Calculated properties

Calculations on triclinic BaFe2Nb4O14 [P-1] with r²SCAN+U yield an average Bader charge of Ba of 1.70 e, an average Bader charge of Fe of 2.01 e, an average Bader charge of Nb of 2.73 e and an average Bader charge of O of -1.19 e. Calculations on cubic Er2CdS4 [Fd-3m] with r2SCAN meta-GGA yield an average Bader charge of Er of 1.99 e, an average Bader charge of Cd of 1.02 e and an average Bader charge of S of -1.25 e. Calculations on triclinic C12H16Cl2N2O [P-1] with r²SCAN+rVV10 yield an average Bader charge of C of 0.19 e, an average Bader charge of H of 0.20 e, an average Bader charge of O of -1.24 e, an average Bader charge of N of -1.37 e and an average Bader charge of Cl of -0.76 e. With r2SCAN meta-GGA, we obtain for orthorhombic MgCdPdO4 [Imma] an average Bader charge of Mg of 1.75 e, an average Bader charge of Cd of 1.28 e, an average Bader charge of Pd of 1.47 e and an average Bader charge of O of -1.13 e. Calculations on monoclinic Au3In2Sn2 [C2/m] with r2SCAN meta-GGA yield an average Bader charge of Au of -0.82 e, an average Bader charge of In of 0.54 e and an average Bader charge of Sn of 0.68 e. Calculations on monoclinic Ba5Pt [Cm] with r2SCAN meta-GGA yield an average Bader charge of Ba of 0.41 e and an average Bader charge of Pt of -2.03 e. Calculations on CaIr4B4 [P42/n] with r2SCAN meta-GGA yield an average Bader charge of Ca of 1.47 e, an average Bader charge of Ir of -0.54 e and an average Bader charge of B of 0.17 e. With r²SCAN+rVV10, we obtain for monoclinic Ba2SiPo2S2 [P2_1/m] an average Bader charge of Ba of 1.45 e, an average Bader charge of Si of 1.60 e, an average Bader charge of Po of -0.82 e and an average Bader charge of S of -1.42 e. Calculations on orthorhombic BaSbAs [Amm2] with r²SCAN+rVV10 yield an average Bader charge of Ba of 1.30 e, an average Bader charge of Sb of -0.52 e and an average Bader charge of As of -0.79 e. Calculations on tetragonal Cu2MnInS4 [I-42m] with r2SCAN meta-GGA yield an average Bader charge of Cu of 0.60 e, an average Bader charge of Mn of 1.22 e, an average Bader charge of In of 1.32 e and an average Bader charge of S of -0.93 e. With r2SCAN meta-GGA, we obtain for monoclinic Mg3Pd7Si4 [C2/m] an average Bader charge of Mg of 1.64 e, an average Bader charge of Pd of -0.92 e and an average Bader charge of Si of 0.39 e. Calculations on cubic MgCoH3 [Pm-3m] with r2SCAN meta-GGA yield an average Bader charge of Mg of 1.70 e, an average Bader charge of Co of 0.03 e and an average Bader charge of H of -0.58 e. With r²SCAN+rVV10, we obtain for Rb2PdI2Br4 [I4/mmm] an average Bader charge of Rb of 0.87 e, an average Bader charge of Pd of 0.47 e, an average Bader charge of I of -0.12 e and an average Bader charge of Br of -0.49 e. Calculations on YBiO3 [Pnma] with r2SCAN meta-GGA yield an average Bader charge of Y of 2.24 e, an average Bader charge of Bi of 1.83 e and an average Bader charge of O of -1.36 e. With r²SCAN+rVV10, we obtain for monoclinic Hg4GeS6 [Cc] an average Bader charge of Hg of 0.62 e, an average Bader charge of Ge of 1.44 e and an average Bader charge of S of -0.65 e. Calculations on tetragonal Sr2AgAu3Ge4 [P-4m2] with r2SCAN meta-GGA yield an average Bader charge of Sr of 1.44 e, an average Bader charge of Ag of -0.23 e, an average Bader charge of Au of -0.91 e and an average Bader charge of Ge of 0.02 e.